Simulation summary

crystal & symmetry & functional & N-site V$_{zz}$ [×10²¹ V/m²] & asymmetry parameter η of the N EFG tensor & N quadrupolar coupling constant C$_Q$ (absolute value) [MHz] & maximum nitrogen nuclear quadrupole resonance (NQR) frequency [MHz] & Cl-site V$_{zz}$ [×10²¹ V/m²] & asymmetry parameter η of the Cl EFG tensor \\
\hline
Ba$_4$N$_2$ClF & R$\bar{3}$m & r2SCAN+rVV10 & 0.72 & 0.00 & 0.358 & 0.269 & 1.42 & 0.00 \\